First-principles data

[an independent-particle absorption spectrum (r²SCAN, shifted to HSE06's gap)] TiBi2O5 in Cmc2_1: calculated absorption onset relative to the band gap = 0.10 eV, optical birefringence at 589 nm = 0.030, index of refraction at 589 nm = 2.29
[r²SCAN+rVV10] Pb3CaTe4 in R-3m: E_f = -0.8 eV per atom
[DFT (r2SCAN)] Pt7ScCa2P3 in I-4m2: E_f = -1.2 eV per atom
[r²SCANh, of the electrons alone, at long wavelengths] BaPbB2O6 in R-3: optical anisotropy Δn = 0.163, refractive index n = 1.826
[DFT (r2SCAN)] Ti2Zn3O7(110) surface in Cmc2_1: ionisation energy = 6.8 eV
[DFT (r2SCAN)] Sc2CaTe4 in P2/m: calculated energy gap = 0.5 eV
[strained cells' stresses (r²SCAN+rVV10)] pyrite-type MgSe2 in Pa-3, temperature: 600, bands: hse06, carriers: holes, doping: 19: longitudinal elastic constant c_l (input to AMSET) = 104 GPa
[Boltzmann equation in r²SCAN] Hg6AgF12 in R-3: mean phonon Γ/ω (r2SCAN, 300 K) = 18.6 %